Relaxed structures from a DFT study of the gas-phase insertion RuCl2(CO)3 + SiF2 → Ru(SiClF2)Cl(CO)3

They can include metastable forms and fragments. Learned potentials proposed many of the starting structures.

A free molecule (3 C, 2 Cl, 2 F, 3 O, 1 Ru and 1 Si atoms, singlet), relaxed in ωB97X-D3(BJ):
12
pbc="F F F"
Ru 0.124 -0.771 0.505
C 1.619 -0.698 -0.635
O 2.539 -0.689 -1.31
C -0.969 -1.76 -0.804
O -1.63 -2.302 -1.542
C 0.994 0.317 1.902
O 1.455 0.96 2.707
Cl -1.451 -1.358 2.098
F -0.593 0.971 -2.131
Si -0.46 1.15 -0.55
F 0.611 2.316 -0.348
Cl -2.239 1.863 0.11

An intermediate (3 C, 2 Cl, 2 F, 3 O, 1 Ru and 1 Si atoms, singlet), relaxed in ωB97X-D3(BJ):
12
pbc="F F F"
Ru -0.231 -0.342 -0.084
C 1.358 -1.216 -0.515
O 2.34 -1.743 -0.742
C -0.181 0.717 -1.666
O -0.133 1.354 -2.607
C -1.553 -1.763 -0.749
O -2.273 -2.574 -1.061
Cl -1.637 1.457 1.132
Cl -0.237 -1.534 1.969
F 1.005 2.792 0.535
Si 0.504 1.416 1.153
F 1.038 1.437 2.635

The reactants' complex (3 C, 2 Cl, 2 F, 3 O, 1 Ru and 1 Si atoms, singlet), relaxed in ωB97X-D3(BJ):
12
pbc="F F F"
Ru 0.343 0.243 0.075
C 2.122 -0.325 -0.053
O 3.204 -0.657 -0.092
C 0.579 1.507 -1.336
O 0.72 2.281 -2.149
C -0.334 -1.184 -1.063
O -0.695 -2.02 -1.732
Cl 1.058 1.946 1.51
Cl -0.168 -1.118 1.996
F -2.772 -1.332 0.604
Si -2.392 -0.198 1.712
F -1.665 0.858 0.528
